{"compound": "bixbyite In2O3", "space_group": "Ia-3", "system": "vacancy of In, charge 0, spin 1/2, on the In site with 6 O at a mean 2.19 Å, about C2 symmetry, nucleus: In with 6 O at 2.10 to 2.31 Å, 4.47 Å from the atom with the most spin, mean of 2 alike", "method": "HSE06", "remark": "the isotropic part lacks core polarization", "A_iso(¹¹⁵In) [MHz]": -2.26, "¹¹⁵In dipolar hyperfine coupling T (A∥ = A_iso + 2T) [MHz]": 0.14}
{"compound": "amorphous indium gallium zinc oxide with an atomic ratio of In:Ga:Zn = 5:1:6", "system": "O atom (bonded to 3 In; to 4 In without the defect; 3.22 Å from the defect) at an O vacancy holding one H (charge +1; as H on metal; the missing O was bonded to 1 In, 1 Ga and 1 Zn; nearest metals Ga at 1.8 Å, Zn at 2.0 Å, In at 2.5 Å, Zn at 3.3 Å and In at 3.8 Å)", "method": "r2SCAN", "remark": "not checked against measurements; a learned potential made the glass; without the cell's charged background, about 0.2 eV higher per unit of positive charge; with the core hole its sign may differ", "initial-state ΔBE(O 1s) vs. the O mean in the defect-free film [eV]": -0.15, "change in the atom's initial-state O 1s binding energy on introducing the defect [eV]": 0.02}
{"compound": "gaseous GeCl3(OMe)", "system": "name: trichloro(methoxy)germane", "method": "binary-encounter-Bethe (BEB) theory on Hartree-Fock orbitals with an ωB97M-V threshold", "remark": "not checked against measurements", "k_ion (Maxwellian electrons, k_BT = 2 eV) [m³/s]": 1.7e-16, "k_ion (Maxwellian electrons, k_BT = 3 eV) [m³/s]": 1.9e-15, "k_ion (Maxwellian electrons, k_BT = 5 eV) [m³/s]": 1.6e-14, "k_ion (Maxwellian electrons, k_BT = 10 eV) [m³/s]": 9.5e-14}
{"compound": "amorphous InGaZnO4 with 6.9 OH per nm²", "system": "F atom (in F5W; bonded to W, and to Ga of the surface) of the adsorbed product of the step O-H* + WF6 → O-WF5* + HF, coverage 0.86 per nm²", "method": "r²SCAN+rVV10", "remark": "one small patch, and a learned potential made the glass; the surface is metastable, as it has a lower form; the product may have lower forms", "bond distance R(F–W) [Å]": 2.12, "bond length between adsorbate F and surface Ga [Å]": 1.94, "height h above the top non-H atom of the adsorbate-free slab [Å]": 0.5}
{"compound": "barium-doped HfO2 in the polar Pca2_1 phase, Ba on 3.12% of cation sites with compensating V_O on 1.56% of O sites", "system": "(001) growth plane, +3% biaxial strain, disorder represented by a single quasi-random Hf31BaO63 supercell", "method": "PBEsol", "remark": "not checked against measurements", "mean strain-clamped static permittivity, electronic plus ionic": 28.6, "film k value (static, out-of-plane, fixed strain)": 30.7, "average high-frequency dielectric constant ε_∞": 5.07, "static dielectric constant along the long a axis at fixed strain": 22.3, "static relative permittivity ε_r along the b axis at constant strain": 32.8, "ε_33^S (static, polar axis c)": 30.7}
{"compound": "Ru(0001), with a full layer of H in fcc hollows", "system": "C atom (bonded to H and 2 N; C-N 1.33 to 1.35 Å) of intact adsorbed 1,2,4-triazole, coverage 0.99 per nm²", "method": "r²SCAN+rVV10", "bond distance R(C–H) [Å]": 1.08, "height h above the top non-H atom of the adsorbate-free slab [Å]": 3.4}
{"compound": "(112) facet of tetragonal MoSi2, Si-terminated, with adsorbed PF3", "system": "slab cell with a surface area of 1.24 nm²", "method": "optB88-vdW//rev-vdW-DF2", "remark": "not checked against measurements", "integral adsorption energy per adsorbate at 0.8 nm⁻² (negative if bound) [eV]": -0.38, "integral adsorption energy per adsorbate at 1.6 nm⁻² (negative if bound) [eV]": -0.38, "integral adsorption energy per adsorbate at 2.4 nm⁻² (negative if bound) [eV]": -0.36, "integral adsorption energy per adsorbate at 3.2 nm⁻² (negative if bound) [eV]": -0.38, "integral adsorption energy per adsorbate at 4.0 nm⁻² (negative if bound) [eV]": -0.37}
{"compound": "monoclinic hafnium oxide", "space_group": "P21/c", "system": "O monovacancy neighboring Y on the Hf site, charge 0, spin 1/2, on the O site with 3 Hf at a mean 2.08 Å, about C1 symmetry, nucleus: Hf with 6 O at 2.04 to 2.23 Å, 3.45 Å from the atom with the most spin", "method": "r²SCAN on HSE06 geometries", "integrated spin magnetization in the atom's Voronoi volume [electrons]": 0.206}
{"compound": "As on Ga's site with added H near the interface of Al2O3 on As-terminated In0.5Ga0.5As(001)", "system": "8.3 Å into the In0.5Ga0.5As from interface 1, the upper As-terminated (001) face of In0.5Ga0.5As against Al2O3", "method": "HSE06", "remark": "one site in one model", "spin-only total magnetic moment of the supercell, charge state 0 [μB]": 1, "largest Hirshfeld-projected spin on any one atom, an As atom, charge state 0 [μB]": 0.18}
{"compound": "4H-silicon carbide", "space_group": "P63mc", "system": "W on the Si site, most stable geometry for each charge state", "method": "DD-r²SCAN", "remark": "not checked against measurements", "transition level ε(2+/+) measured from the VBM [eV]": 1.12, "dε(+2/+1)/dP, referenced to the VBM [meV/GPa]": 6, "pressure dependence of the (+2/+1) level depth below E_C, d(E_C − E_T)/dP [meV/GPa]": -3}
{"compound": "cubic scandium trialuminide", "space_group": "Pm-3m", "system": "vacancy-mediated In diffusion, occupying the Al lattice site, associated with a missing Al atom", "method": "PBEsol on r²SCAN geometries", "remark": "not checked against measurements", "E_b(solute–vacancy), with E_b > 0 for attraction [eV]": 0.16}
{"compound": "thulium-doped ZrO2 in the polar Pca2_1 phase, Tm on 12.5% of cation sites with compensating V_O on 3.12% of O sites", "system": "mechanically free, single Zr28Tm4O62 SQS, monodomain, long axis as 1, polarization as 3, sign of P taken from the fluorite reference", "method": "HSE06", "remark": "not checked against measurements; the polar phase is strongly distorted", "C44 [GPa]": 59, "C55 [GPa]": 59, "C66 [GPa]": 84}
{"compound": "hydroxylated α-Al2O3(0001) (15.3 bridging OH/nm²)", "system": "surface Al atom (bonded to 5 O; 1.4 Å below the adsorbate-free surface's top heavy atom) beside the adsorbed product of the step O-H* + MoCl5 → O-MoCl4* + HCl, adsorbate coverage of 0.73 per nm²", "method": "HSE06 ΔSCF on r²SCAN+rVV10 geometries", "remark": "its lab check passed, but had no case like this; the product may have lower forms", "Al 2p3/2 core-level shift with respect to the substrate line [eV]": 0.36}
{"compound": "(dimethylamino)trimethylsilane adsorbed on clean Cu(100)", "system": "non-dissociative adsorption, θ = 0.99 nm⁻²", "method": "rev-vdW-DF2", "minimum N-Cu distance between adsorbate N and surface Cu [Å]": 2.34}
{"compound": "Si(100)-(2×1):F with one F on each dimer atom", "system": "etch step F2(g) → F (on a further Ge and a further Si) + F (on a further Si), with the surface's Ge-Si parted (the first reaction of F2 near the Si-Ge back bond of (*Ge)SiF3; once the site has reacted with 2 F2; Ge in place of three of the site's Si neighbours), 1.18 nm² slab cell", "method": "r²SCAN+rVV10", "remark": "not checked against measurements", "binding energy of the reactant on the surface before reaction (negative if bound) [eV]": -0.17, "energy of reaction, separated reactants to product [eV]": -6.00}
{"compound": "single water molecule incorporated molecularly or as two hydroxyl groups in amorphous indium gallium zinc oxide (In:Ga:Zn = 1:3:2)", "method": "HSE06", "remark": "a learned potential made the glass; not checked against measurements, and a related check on crystals missed", "standard deviation over sites beside voids of the energy as two hydroxyls less that as the whole molecule [eV]": 0.42}
{"compound": "amorphous SiO2 with 4.1 OH per nm²", "system": "etch step (*O)2Si(OH)2 + H2O(g) + H2O(g) → (*O)Si(OH)3 + *OH + H2O(g) (H2O breaking the Si-O back bond, with a second H2O as the proton's relay), at a site where one Si atom starts bonded to O at 1.60, O at 1.63, O at 1.64, O at 1.64 Å, 1.45 nm² cell", "method": "r²SCAN+rVV10", "remark": "this method missed its lab check on barriers; a higher saddle may lie on the way; one patch of a glass that a learned potential made; one site of one small amorphous model; the surface is metastable, as it has a lower form", "E(TS) − E(adsorbed state) [eV]": 1.09, "E_TS − E_separated reactants [eV]": -0.23}
{"compound": "a-Ta2O5 (4.7 OH/nm²)", "system": "reaction O-H* + HfCp(OMe)3 → O-Hf(OMe)3* + CpH (HfCp(OMe)3 = (cyclopentadienyl)trimethoxohafnium), 10 Pa gas pressure, 1.27 nm² cell", "method": "transition-state theory on r²SCAN+rVV10", "remark": "this method missed its lab check on sticking probabilities; includes a rearrangement of the surface; one patch of a glass that a learned potential made; the slab has a lower form; with estimated vibrations", "log10 of the prefactor of the reaction from the adsorbed state in s⁻¹ at 250 °C": 14.2, "log10 k_fwd (k_fwd in s⁻¹, adsorbed reactant) at 250 °C": 3.8}
{"compound": "polar orthorhombic (Pca21) ZrO2 with Nd on 12.5% of the cation sites and compensating vacancies on 3.12% of the O sites", "system": "stress-free, one quasi-random Zr28Nd4O62 cell, single domain, axis 1 the long one and 3 along the polarization as counted from fluorite", "method": "PBEsol", "remark": "not checked against measurements; the polar phase is strongly distorted", "33 component of the piezoelectric strain tensor d [pm/V]": 0.8, "31 component of the piezoelectric strain tensor d [pm/V]": 2.0, "32 component of the piezoelectric strain tensor d [pm/V]": -2.1, "15 component of the piezoelectric strain tensor d [pm/V]": 5.1, "24 component of the piezoelectric strain tensor d [pm/V]": 15.3, "effective piezoelectric coefficient d33,f of a clamped film along c [pm/V]": 0.53}
{"compound": "clean tungsten (110) surface", "system": "ordered monolayer of the thiol C7H8S (R-SH → RS* + ½ H2, R = benzyl)", "method": "r²SCAN+rVV10 on rev-vdW-DF2 geometries", "remark": "not checked against measurements; a small difference, which magnifies errors", "ΔE_rxn per additional molecule for a coverage change from 3.54 to 4.04 nm⁻² (exothermic if negative) [eV]": -2.5, "ΔE_rxn per additional molecule for a coverage change from 4.04 to 4.72 nm⁻² (exothermic if negative) [eV]": -2.5}
{"compound": "amorphous In-Ga-Zn oxide (In:Ga:Zn = 10:1:1)", "system": "O atom (bonded to 2 In and 1 Zn; 2.89 Å from the defect) at an O vacancy (charge 0; the missing O was bonded to 3 In; nearest metals In at 1.5 Å, In at 1.9 Å, In at 2.6 Å, In at 3.0 Å and In at 3.5 Å)", "method": "r2SCAN", "remark": "not checked against measurements; a learned potential made the glass; with the core hole its sign may differ", "initial-state ΔBE(O 1s) vs. the O mean in the defect-free film [eV]": -0.19, "change in the atom's initial-state O 1s binding energy on introducing the defect [eV]": 0.23}
{"compound": "wurtzite AlN with B on 8.33% of the cation sites", "system": "(0001) film at 0% biaxial strain, one quasi-random Al44B4N48 cell, lowest unconstrained path found for polarization reversal in 48 formula units", "method": "r²SCAN+rVV10", "remark": "not checked against measurements", "ferroelectric switching energy barrier [meV per formula unit]": 85.6}
{"compound": "gas-phase reaction WCl5 + Si(OH)(OSiH3)3 → W(OH)Cl4 + SiCl(OSiH3)3", "system": "second reactant: a molecular model of a lone silanol; surface modeled: silica", "method": "PBE0-D3(BJ)//ωB97X-D3(BJ)", "remark": "not checked against measurements; strong spin-orbit coupling is left out", "enthalpy barrier at 298 K with respect to the free reactants on the doublet potential energy surface [kJ/mol]": 21.2}
{"compound": "free pair of neutral oxygen and manganese atoms", "system": "lowest state found, E(AB) − E(A) − E(B)", "method": "scalar-relativistic CCSD(T)", "remark": "not checked against measurements", "interatomic potential at 0.4 Å [eV]": 833.1, "interatomic potential at 0.45 Å [eV]": 598.3, "interatomic potential at 0.5 Å [eV]": 424.8, "interatomic potential at 0.6 Å [eV]": 216.0, "interatomic potential at 0.7 Å [eV]": 114.7, "interatomic potential at 0.8 Å [eV]": 63.63}
{"compound": "amorphous Si3N4", "system": "reaction Si-N + H2S → Si-SH + H-N of one molecule with one Si-N bond, at one 1.65 Å bond picked as typical, with the attacked Si bonded to 4 N, and the leaving N to 2 Si at an angle of 129° to the bond", "method": "r²SCAN on r²SCAN+rVV10 geometries", "remark": "the same calculation in r2SCAN+rVV10 missed its lab check on reaction energies; a learned potential made the glass; other bonds change too; the attacked bond doesn't fully break", "energy of the product minus that of the free molecule plus the empty glass [eV]": 2.78}
{"compound": "AlN with dual cation substitution by Mg (8.33%) and Zr (8.33%) in the layered-hexagonal (h-BN-type) phase, layers held planar", "system": "fully relaxed Al40Mg4Zr4N48 supercell, one special quasi-random structure", "method": "r2SCAN", "remark": "the same calculation in HSE06 missed its lab check", "calculated VBM–CBM gap (counting any defect levels) [eV]": 2.26}
{"compound": "gas-phase dissociative electron attachment e⁻ + Hf(MeCp)(NMe2) → Hf(MeCp)⁻ + NMe2", "method": "B2GP-PLYP-D3(BJ)//ωB97X-D3(BJ)", "remark": "not checked against measurements; a ground state's spin is unsure; spin-contaminated", "thermochemical threshold at 0 K [eV]": 3.70}
{"compound": "amorphous indium gallium zinc oxide with an atomic ratio of In:Ga:Zn = 2:1:3", "system": "90 O atoms, defect-free, melt-quenched sample 1", "method": "r2SCAN", "remark": "not checked against measurements; a learned potential made the glass", "average initial-state O 1s binding energy shift of the 4 atoms bonded to 1 Ga and 3 Zn, relative to the average over all O atoms [eV]": 0.06, "average initial-state O 1s binding energy shift of the 3 atoms bonded to 2 In and 1 Ga, relative to the average over all O atoms [eV]": -0.25, "average initial-state O 1s binding energy shift of the 6 atoms coordinated by 2 In, 1 Ga and 1 Zn relative to the overall O average [eV]": 0.17, "average initial-state O 1s binding energy shift of the 4 atoms bonded to 2 In and 1 Zn, relative to the average over all O atoms [eV]": -0.76, "average initial-state O 1s binding energy shift of the 14 atoms bonded to 2 In and 2 Zn, relative to the average over all O atoms [eV]": 0.02, "average initial-state O 1s binding energy shift of the 10 atoms bonded to 3 In and 1 Zn, relative to the average over all O atoms [eV]": -0.01}
{"compound": "F-43m phase of InP with Ge-for-P substitution at 6.25% of the P positions (doping level 1.2×10²¹ cm⁻³)", "system": "neutral dopants in a periodic supercell, lattice constants fixed at the undoped r2SCAN+rVV10 values, without SOC", "method": "r2SCAN", "remark": "the same calculation in HSE06 missed its lab check", "calculated shift in bandgap energy from the undoped to the doped crystal (host-like band edges) [eV]": -0.137}
{"compound": "the reaction Ti(N(CH3)2)2Cl2(g) + Al(CH3)3(g) + 3/2 H2(g) → TiAl(s) + 2 CH3NCH2(g) + 3 CH4(g) + 2 HCl(g)", "method": "optB88-vdW//rev-vdW-DF2", "remark": "this method missed its lab check, putting depositions too far uphill", "ΔE_elec of reaction [eV]": 3.70, "free energy of reaction, ΔG_r, at 200 °C and a partial pressure of 1 bar for each gas [eV]": 1.63, "free energy of reaction, ΔG_r, at 300 °C and a partial pressure of 1 bar for each gas [eV]": 1.22, "free energy of reaction, ΔG_r, at 400 °C and a partial pressure of 1 bar for each gas [eV]": 0.82}
{"compound": "gas-phase dissociative ionization e⁻ + GeMeI2 → GeI2⁺ + CH3 + 2 e⁻", "method": "r²SCAN-D4//ωB97X-D3(BJ)", "remark": "not checked against measurements", "thermochemical threshold at 0 K [eV]": 10.18}
{"compound": "polar o-phase (Pca21) ZrO2 (111) film with 5 layers of metal ions and vacuum on both sides", "system": "polarization along c, HF adsorbed on both sides, 1 per side per 46 Å² surface cell", "method": "r²SCAN on r²SCAN+rVV10 geometries", "remark": "not checked against measurements", "energy of the uncleaved crystal above the bulk monoclinic phase (space group P21/c) [meV per cation]": 50.0}